crystal	space group	case	theory	result
rutile GeO2	No. 136	Ti_Ge defect	DD-RSH-CAM	distance from the Ti atom to its nearest neighbour, O (charge -1) 2.00 Å; displacement of the Ti atom from the lattice site (charge -1) 0.00 Å
hexagonal La2O3	-	Ti_La defect	r2SCAN	distance from the Ti atom to its nearest neighbour, O (charge -4) 1.97 Å; displacement of the Ti atom from the lattice site (charge -4) 0.47 Å; distance from the Ti atom to its nearest neighbour, O (charge -5) 1.98 Å; displacement of the Ti atom from the lattice site (charge -5) 0.48 Å